First-principles data

tetragonal ordered Mg$_{0.5}$Cd$_{0.5}$Se (space group P-4m2), $\mathrm{Cd_{Se}}$ center; r²SCAN+rVV10 with HSE06 band edges (remark: further charges may be stable); unpaired electrons (charge +2): 0.00; unpaired electrons (charge +1): 1; unpaired electrons (charge 0): 0.00
tetragonal HgBeSe$_{2}$ (space group I-42d), $\mathrm{V_{Hg}}$ center; r²SCAN with HSE06 band edges; unpaired electrons (charge +2): 0.00; unpaired electrons (charge 0): 0.00; unpaired electrons (charge -1): 1; unpaired electrons (charge -2): 0.00